Calculated properties

Crystal; Space group; Case; Functional; Remark; E_f [eV]
cubic perovskite rubidium magnesium chloride; -; neutral Mg self-interstitial, 40-atom cell, from the pure elements; DFT (PBEsol); -; 3.6
Al5As4Sb; Imm2; neutral Li interstitial, 30-atom cell, from the pure elements; r2SCAN+rVV10; -; 0.4
triclinic TaW2MoS8; P1; neutral antisite S on the W sublattice (site 1 of 2), 24-atom cell, from the pure elements; r2SCAN+SOC; doubtful: it includes the strain energy of another functional's geometry; 5.0
monoclinic ScHf3Te8; C2/m; neutral N at an interstitial site, 24-atom cell, from the pure elements; rVV10; -; 0.3